Simulation summary

formula & symmetry & method & elastic stiffness constant C$_{46}$ [GPa] \\
\hline
monoclinic C$_2$NO$_3$Y$_6$ & C2/m, No. 12 & r2SCAN & -1.2 \\